Crystal	Space group	Theory	Valence spin splitting [meV]	Valence spin splitting coefficient α [eV Å]	Conduction spin splitting [meV]	Conduction spin splitting coefficient α [eV Å]
Rb3MgCl5	I4/mcm	r²SCAN + spin-orbit coupling	0.00	0.00	0.00	0.00